Formula; Case; Functional; ZPE correction [eV]
gaseous CrCp(OH)⁺; quartet, cation of: (cyclopentadienyl)(hydroxo)chromium; ωB97X-D3(BJ); 2.691
gaseous NbF5(NHMe2)⁻; doublet, anion of: (dimethylamine)pentafluoroniobium; ωB97X-D3(BJ); 2.870